Computed values

Crystal	Symmetry	System	Theory	Remark	E_surf [J/m^2]
Y3Pt2PdIn2Sn (010) surface	Amm2	film thickness 19.9 Å	mBEEF	doubtful: it includes the strain energy of another functional's geometry	1.49
HgZnS2 (110) surface	Pmn21	film thickness 10.6 Å	MS1	doubtful: it includes the strain energy of another functional's geometry	0.46
NdRh2B2C (100) surface	I4/mmm	film thickness 3.8 Å	r²SCAN	-	1.71
BaMgS2	Pnma	(001) surface, 13.8 Å film	HSE	doubtful: the cell's symmetry or starting geometry may have kept it from a lower structure	0.60
CdZnGe2O6 (001) surface	C2/c	film thickness 5.3 Å	BEEF-vdW	doubtful: it includes the strain energy of another functional's geometry	1.20
IrBiP (110) surface	P21/c	film thickness 8.6 Å	HSE	doubtful: it includes the strain energy of another functional's geometry	1.40
Ca2BiF (001) surface	P21/c	film thickness 10.3 Å	BEEF-vdW	doubtful: it includes the strain energy of another functional's geometry	0.35
In2GaAs2Sb (100) surface	I-4m2	film thickness 6.4 Å	MACE-MPA-0 (machine-learned potential)	-	0.45
PdAuBi4	P21/c	(010) surface, 13.6 Å film	r²SCAN	-	0.38
SrAuAg (110) surface	Pnma	film thickness 7.9 Å	HISS	doubtful: it includes the strain energy of another functional's geometry	0.77
Y2PdAg (110) surface	P4/mmm	film thickness 5.0 Å	HSE	doubtful: it includes the strain energy of another functional's geometry	0.97
TaIr (101) surface	I41/amd	film thickness 10.6 Å	r2SCAN+rVV10	-	3.62